compound  space group  functional  remark  result
Si2CGe  P-4m2, tetragonal  GFN1-xTB (tight binding)  -  lowest optical phonon at the zone centre (negative if imaginary) 155.3 cm⁻¹
AgNaSe  I4/mmm, tetragonal  LAK  doubtful: the cell isn't fully relaxed  formation energy -0.72 eV per atom